Computed values

1. CuInSn [I4mm]: r2SCAN formation energy from the elements 0.2 eV/atom
2. NaPSn [P6<sub>3</sub>mc]: PBEsol formation energy from the elements -0.3 eV/atom
3. PtSe<sub>2</sub>TaTe<sub>2</sub> [P3m1]: LDA (remark: doubtful: it includes the strain energy of another functional's geometry) formation energy from the elements -0.4 eV/atom
4. Ba<sub>3</sub>O<sub>9</sub>Sn<sub>2</sub>Zr [P4/mmm]: LDA (remark: doubtful: it includes the strain energy of another functional's geometry) formation energy from the elements -3.0 eV/atom
5. WMo2ReS8 [P-6m2]: PBE+rVV10L (remark: doubtful: it includes the strain energy of another functional's geometry) formation energy from the elements -0.8 eV/atom
6. N<sub>3</sub>Nb<sub>2</sub>Ta [I4/mmm]: PBE formation energy from the elements -1.0 eV/atom
7. NbSi<sub>4</sub>TaV<sub>2</sub> [Pmm2]: PBE (remark: doubtful: it includes the strain energy of another functional's geometry) formation energy from the elements -0.3 eV/atom
8. AlAs<sub>3</sub>Ga<sub>5</sub>Sb<sub>3</sub> [R3]: r2SCAN (remark: doubtful: it includes the strain energy of another functional's geometry) formation energy from the elements -0.3 eV/atom
9. Al<sub>3</sub>As<sub>3</sub>Zr<sub>10</sub> [P-62m]: PBEsol (remark: doubtful: it includes the strain energy of another functional's geometry) formation energy from the elements -0.7 eV/atom
10. InNiPd [P4/nmm]: SevenNet-0 (machine-learned potential) formation energy from the elements -0.2 eV/atom
11. GeSi11 [Cm]: RPBE (remark: doubtful: it includes the strain energy of another functional's geometry) formation energy from the elements 0.0 eV/atom
12. GaGeN<sub>2</sub> [P6<sub>3</sub>/mmc]: MACE-MPA-0 (machine-learned potential) formation energy from the elements 0.3 eV/atom
13. Hf<sub>2</sub>O<sub>6</sub>PbSr [P4/mmm]: PBEsol formation energy from the elements -3.1 eV/atom
14. ZrAgGe [I4/mmm]: LDA (remark: doubtful: it includes the strain energy of another functional's geometry) formation energy from the elements -0.6 eV/atom
15. Al<sub>2</sub>AsGaP<sub>2</sub> [Cm]: SevenNet-0 (machine-learned potential) formation energy from the elements -0.5 eV/atom
16. GeHf<sub>5</sub>N<sub>8</sub> [I-4]: PBEsol (remark: doubtful: it includes the strain energy of another functional's geometry) formation energy from the elements -1.5 eV/atom
17. Ta4NbTiC4 [C2/m]: PBE formation energy from the elements -0.7 eV/atom
18. AlCTa<sub>3</sub> [Pm-3m]: revPBE formation energy from the elements -0.2 eV/atom
19. CHf<sub>2</sub>N<sub>2</sub>Ti [Imm2]: PBE formation energy from the elements -1.5 eV/atom
20. Ti3Ta2Nb2N7 [R3m]: PET-OMAD-S (machine-learned potential) formation energy from the elements -1.5 eV/atom
21. AlBN<sub>3</sub>Sc [P3m1]: PBE formation energy from the elements -0.6 eV/atom
22. GaAlN2 [P3m1]: PBEsol formation energy from the elements -1.0 eV/atom
23. TlTiV2F10 [Fdd2]: PBE+U formation energy from the elements -3.2 eV/atom
24. Cd<sub>3</sub>O<sub>10</sub>Se<sub>3</sub> [P2<sub>1</sub>]: MACE-MPA-0+D3(BJ) (machine-learned potential) formation energy from the elements -1.2 eV/atom
25. S<sub>4</sub>TaW, ultrathin sheet: PBEsol formation energy from the elements -1.0 eV/atom
26. Er₃CoSi₃ [C2/m]: PBE formation energy from the elements -0.8 eV/atom
27. BiI<sub>6</sub>K<sub>2</sub>Rb [Fm-3m]: PBEsol formation energy from the elements -1.1 eV/atom
28. Mg<sub>2</sub>Sb<sub>2</sub>Sr [P-3m1]: PBE formation energy from the elements -0.8 eV/atom
29. In$_{2}$GaAlO$_{6}$ [Cm]: SevenNet-0 (machine-learned potential) formation energy from the elements -1.9 eV/atom
30. Na2SnPbI6 [P4/m]: PBE formation energy from the elements -0.9 eV/atom
31. HfMoSi<sub>6</sub>Zr [P2]: rev-vdW-DF2 (remark: doubtful: it includes the strain energy of another functional's geometry) formation energy from the elements -0.5 eV/atom
32. CoMnS [F-43m]: SevenNet-l3i5 (machine-learned potential) formation energy from the elements -0.1 eV/atom